r²SCAN+U gives wakefieldite (yttrium orthovanadate) an energy released on reaction with ice of 0.00 eV per molecule.
r²SCAN predicts that AlLaSrSiO6 [F-43m] (remark: the crystal is unstable) has an energy released on reaction with ice of 2.21 eV per molecule.